At the DFT-r2SCAN level, MoGeAs(20-1) surface (space group C2/m) shows a surface energy σ of 1.2 J/m^2.
At the DFT-r2SCAN level, Na<sub>2</sub>ZnBr<sub>4</sub>(010) surface (space group Pnma) shows a surface energy σ of 0.2 J/m^2.
At the DFT-r2SCAN level, TlZnGaO<sub>4</sub>(11-20) surface (space group R3m) shows a surface energy σ of 1.0 J/m^2.
At the DFT-r2SCAN level, ScGeO(101) surface (space group P4/nmm) shows a surface energy σ of 0.9 J/m^2.